DFT results

NbAu₃ (space group P4/mmm, no. 123) | GGA-PBEsol | ΔHf: -0.14 eV atom⁻¹
BaAuZnIn (space group R3m, no. 160) | optB88-vdW | ΔHf: -0.46 eV atom⁻¹